Formula & Symmetry & Case & Functional & Remark & Result \\
\hline
gas-phase dissociation BCl2(hfac)⁻ → BCl(hfac) + Cl⁻ & - & hfac: hexafluoroacetylacetonato & ωB97M-V//ωB97X-D3(BJ) & not checked against measurements & dissociation energy (T = 0 K) 2.05 eV \\
GaSb & F-43m & B on Ga's site at the Sb core of the 90° Shockley partial, Burgers vector 1/6⟨112⟩, line along ⟨110⟩, glide plane (111), core structure: glide set, with the double-period reconstruction, one defect per 17.3 Å of line & r2SCAN & not checked against measurements & (0/-2) transition level above the bulk valence band maximum for the defect at the dislocation core 0.19 eV \\